Task: estimate the r²SCAN result for NbPdPt in Pmmm.
Answer: Pd–Pd nearest-neighbor distance 2.77 Å, Nb–Pd nearest-neighbor distance 2.79 Å and Nb–Pt nearest-neighbor distance 2.81 Å

Task: estimate the r²SCAN result for Cr3Mn3P2 in C2.
Answer: Cr–P nearest-neighbor distance 2.34 Å and Mn–P nearest-neighbor distance 2.37 Å

Task: estimate the r²SCAN result for Hf3O in R-3c.
Answer: Hf–O nearest-neighbor distance 2.24 Å

Task: estimate the r²SCAN result for La2RhZn2 in C2/m.
Answer: Zn–Zn nearest-neighbor distance 2.53 Å, Rh–Zn nearest-neighbor distance 2.60 Å and La–Rh nearest-neighbor distance 2.90 Å

Task: estimate the r²SCAN result for Co2Ni8Pd in C2/m.
Answer: Ni–Ni nearest-neighbor distance 2.42 Å, Co–Ni nearest-neighbor distance 2.43 Å and Ni–Pd nearest-neighbor distance 2.54 Å

Q: What does r²SCAN give for In2O16P4Sr3 in P21/c?
A: The P–O nearest-neighbor distance is 1.52 Å, the In–O nearest-neighbor distance is 2.11 Å and the Sr–O nearest-neighbor distance is 2.46 Å.

Task: estimate the r²SCAN result for Ga2Mn6Sn4Y in P6/mmm.
Answer: Mn–Ga nearest-neighbor distance 2.62 Å, Mn–Sn nearest-neighbor distance 2.89 Å, Sn–Sn nearest-neighbor distance 2.93 Å and Y–Sn nearest-neighbor distance 3.00 Å

Q: What does r2SCAN+U give for CoKO8Tc2 in P-3?
A: The Tc–O nearest-neighbor distance is 1.72 Å, the Co–O nearest-neighbor distance is 2.04 Å and the K–O nearest-neighbor distance is 2.97 Å.

Q: What does r²SCAN give for Hf2RuV3 in P63/mmc?
A: The V–Ru nearest-neighbor distance is 2.56 Å and the Hf–V nearest-neighbor distance is 2.94 Å.

Q: What does r²SCAN give for AlRu2 in Cmcm?
A: The Ru–Al nearest-neighbor distance is 2.56 Å.

Q: What does r²SCAN give for Pd13Pt2 in P-1?
A: The Pd–Pd nearest-neighbor distance is 2.75 Å and the Pd–Pt nearest-neighbor distance is 2.76 Å.

Q: What does r2SCAN+rVV10 give for IO2PuSr in P21/m?
A: The Pu–O nearest-neighbor distance is 2.15 Å, the Sr–O nearest-neighbor distance is 2.40 Å and the Pu–I nearest-neighbor distance is 3.37 Å.

Q: What does r²SCAN give for Sr3SeO6 in P21/c?
A: The Se–O nearest-neighbor distance is 1.81 Å and the Sr–O nearest-neighbor distance is 2.38 Å.

Q: What does r²SCAN give for FeHf4S8 in C2/m?
A: The Fe–S nearest-neighbor distance is 2.51 Å and the Hf–S nearest-neighbor distance is 2.52 Å.

Task: estimate the r2SCAN+U+rVV10 result for Cl5MnTl2 in Cm.
Answer: Mn–Cl nearest-neighbor distance 2.30 Å and Tl–Cl nearest-neighbor distance 3.18 Å

Task: estimate the r²SCAN result for Li2PbSe4Si in Cm.
Answer: Si–Se nearest-neighbor distance 2.27 Å, Li–Se nearest-neighbor distance 2.57 Å and Pb–Se nearest-neighbor distance 3.02 Å